DFT results

- YTi6Cl16 in P-3m1: r2SCAN+rVV10 barrier height for layer gliding 1.19 meV/Å², barrier height for layer gliding (at the higher-barrier gap where there are two) 1.19 meV/Å²
- UO2F2 in R-3m: r2SCAN+D4 barrier height for layer gliding 2.76 meV/Å², barrier height for layer gliding (at the higher-barrier gap where there are two) 2.76 meV/Å²